Simulation summary

DFT (r2SCAN) predicts that Al3 Fe2 Mn1 [#123] (remark: doubtful: it relaxed to a cell whose proportions differ from the given one's by over 8%) has a N(E) within ~0.2 eV of EF of 0.708 states/eV per atom, a near-EF spin polarization of -55.87 %, a C11 of 25.19 GPa, a C12 of 225.6 GPa, a C13 of 72.11 GPa and a C33 of 170.3 GPa.

DFT-PBEsol gives Al2 N4 Sc1 Y1 [#160] a C33 of 479.2 GPa, a C44 of 137.3 GPa, a Poisson's ratio (Hill) of 0.237, a longitudinal sound velocity vl (polycrystalline) of 9.020 km s⁻¹, a polycrystalline transverse sound velocity of 5.293 km s⁻¹ and a θD from the mean sound velocity of 797.5 K.

hybrid DFT (HSE06) gives Zr3N2 [R-3m] (at 3 GPa) a cell volume per atom of 14.2 Å3/atom.

HISS gives Fe1 Ga1 La2 O6 [#148] (remark: not the ground state) a largest local magnetic moment (spin contribution) of 4.210 Bohr magnetons.

DFT (LDA) predicts that ScPb [Cmcm] has a lowest zone-centre optic mode frequency (negative when imaginary) of 42.99 cm⁻¹.

r²SCAN+D3(BJ) predicts that I6 Lu1 Sb1 [#5] (under biaxial strain of -1% in the (001) plane) has a longest Lu bond length in the first coordination shell of 2.971 Å and an out-of-plane strain normal to (001) of 0.443 %.

PET-MAD-S 1.6 (machine-learned potential) predicts that As1 Au1 Mg1 [#186] has a C44 of 26.99 GPa and a Poisson's ratio (Hill) of 0.408.

PET-OMAD-S+D3(BJ) (machine-learned potential) predicts that Ag1 Sr1 Te3 Y1 [#63] (remark: without LO-TO splitting) has a highest phonon wavenumber at q = 0 (without LO–TO splitting) of 177 cm⁻¹.

HLE16 predicts that Pb3ZnSeTe3 [Amm2] (remark: doubtful) has a hole eff. mass (directional harmonic avg.) of 0.579 mₑ.

HSEsol gives Zn5Se4Te [I-4m2] (+2% biaxial strain in the (100) plane) a calculated band gap of 1.72 eV.

DFT-PBEsol predicts that Ag2 Mg1 Si2 Sr1 [#164] has a ΔEf of -0.26 eV atom⁻¹.

PET-OMAD-S (machine-learned potential) predicts that As3 Cd4 P5 [#3] has a bulk modulus K of 46 GPa.

DFT-PBEsol predicts that KAu2P2 [I4/mmm] has a C33 of 129.2 GPa, a C44 of 35.11 GPa, an orientationally averaged unscreened plasma frequency of 4.456 eV, a basal-plane Drude plasma energy ħω_p of 4.034 eV, a ħω_p,c of 5.199 eV and a ρ × λ (directional average) of 19.40 10⁻¹⁶ Ω m².

AM05 gives H4 Te1 Y2 [#166] a cell volume per atom of 13.3 Å3/atom.

SevenNet-l3i5 (machine-learned potential) predicts that Ca1 S2 [#63] has a bulk modulus K of 37 GPa.

DFT (r2SCAN) gives H2 Mg1 [#62] a polycrystalline transverse sound velocity of 3.978 km s⁻¹ and a θD from the mean sound velocity of 660.1 K.

DFT (r2SCAN) gives SrAgSb [P63mc] (on the lattice of CaAgSb) a ⟨dNN⟩ of 2.916 Å and a mean distance d_avg of the 14 nearest atoms from the Sr site of 3.427 Å.

DFT-PBEsol gives Bi2 O11 Ti4 [#12] (under biaxial strain of -1% in the (001) plane) (remark: without LO-TO splitting) a highest phonon wavenumber at q = 0 (without LO–TO splitting) of 886 cm⁻¹.

PBEsol+DMFT gives HfNb2Pt [P42/mmc] (on the lattice of TiNb2Pt) a calculated band gap of 0.00 eV.

LAK gives Cl6 Pt1 S2 [#2] (under 4 GPa pressure) a calculated minimum direct band gap of 2.086 eV.

hybrid DFT (HSE06) predicts that Ti3GeTe8 [P2] has a cell volume per atom of 27.6 Å3/atom.

DFT-PBEsol predicts that Cl6 Cs1 Li1 Te1 [#149] has a ΔEf of -1.29 eV atom⁻¹.

MACE-MPA-0 (machine-learned potential) gives CdPbGeO4 [Pmc21] (+1.6% biaxial strain in the (100) plane) a cell volume per atom of 15.6 Å3/atom.

r²SCAN+rVV10 predicts that Mo1 Se2 Te2 Zr1 [#10] has a mean distance d_avg of the 6 nearest atoms from the Mo site of 2.725 Å.